According to r2SCAN molecular dynamics, the recoil ejection of GeCl from the surface of clean Ge(100)-p(2×2) buckled-dimer surface after addition of 6.3 Cl atoms per nm² (GeCl group with 3 Ge–Ge bonds to the solid and its Ge at 2.03 Å below the outermost atom, launched as a whole with 6.591 eV along the outward normal, 1.28 nm² surface cell, T = 0 K, single trajectory) has a sphere-integrated magnetic moment on the GeCl fragment after 15.8 fs of 0.00 μ_B, a sphere-integrated magnetic moment on the GeCl fragment after 32.64 fs of 0.00 μ_B, a sphere-integrated magnetic moment on the GeCl fragment after 51.77 fs of 0.00 μ_B, a sphere-integrated magnetic moment on the GeCl fragment after 78.95 fs of 0.10 μ_B, a sphere-integrated magnetic moment on the GeCl fragment after 105.03 fs of 0.02 μ_B and a sphere-integrated magnetic moment on the GeCl fragment after 131.23 fs of 0.00 μ_B. According to r²SCAN, a substitutional Pd impurity at the Zr site in B2 Zr1 (P6/mmm) has a QTAIM atomic charge q(Pd) of -0.07 e, a Pd magnetic moment of 0 μ_B, a relaxation volume of -0.1 Å3 and a shortest Pd-B interatomic distance of 2.31 Å. At the harmonic transition-state theory on r2SCAN+rVV10//rev-vdW-DF2 level, the reaction Mo(C6H6)(CO)3* → Mo(C6H6)(CO)2* + CO* on Mo(110) precovered with 9.1 CO per nm² (1.75 nm² cell) (remark: the same calculation in rev-vdW-DF2 missed its lab check on clean surfaces' barriers; the barrier may be too high, as the path starts above the reactants' lowest state; any barrier to entering the layer is left out; may be too fast, as any rise to the separated fragments isn't counted) shows a decadic logarithm of the reactive sticking coefficient at 300 °C in the absence of blocking by the layer of 0.0. According to harmonic transition-state theory on RPBE//rev-vdW-DF2, CH3CH2OH(a) → CH2CH2OH(a) + H(a) on Ru(0001) precovered with 1.3 1,5-COD/nm² (1.59 nm² cell, cod: 1,5-cyclooctadiene) has a base-10 logarithm of the per-site reverse rate constant in s⁻¹ at 300 °C and unit coverages of 7.0. According to r2SCAN+rVV10, monoclinic (P21/c) HfO2 with Y on 12.5% of the cation sites and Mo on 6.25% of the cation sites (stress-free, one quasi-random Hf26Y4Mo2O64 cell) has an effective number of nearest neighbors of Y of 6.7, an average bond length of Y of 2.250 Å, an effective number of nearest neighbors of Hf of 6.6, an average bond length of Hf of 2.126 Å, an effective number of nearest neighbors of Mo of 5.9 and an average bond length of Mo of 1.956 Å. At the r²SCAN level, W solute atom at the Σ3 (112) symmetric tilt grain boundary about [1-10] in fcc Cu (one segregated atom for every 0.63 nm² of boundary) (remark: not checked against measurements) shows a surface segregation energy from a substitutional site in bulk Cu, solute left at its as-cleaved site (negative if bound) of 0.61 eV. At the HSE06 on r2SCAN+rVV10 geometries level, zinc blende GaN with Zn on 16.7% of the cation sites and Sn on 16.7% of the cation sites (stress-free, one quasi-random Ga32Zn8Sn8N48 cell) (remark: this method missed its lab check) shows a calculated VBM–CBM gap (counting any defect levels) of 1.84 eV. According to TASK on r2SCAN+rVV10 geometries, a ferroelectric Pca2_1 Hf0.5Zr0.5O2(001) film sandwiched between Ti-terminated TiN(111) electrodes under short-circuit conditions (8 cation planes thick, ordered alloy, rock-salt TiN strained to fit the film, abrupt single-domain model, polarization counted from cubic fluorite, with Ru in place of the metal of the electrode's first plane at its top interface, at the bottom electrode) (remark: the same calculation in r2SCAN+rVV10 missed its lab check; includes any change in the interface's bonding) has an n-type Schottky barrier for P away from the electrode relative to P toward it of 0.94 eV.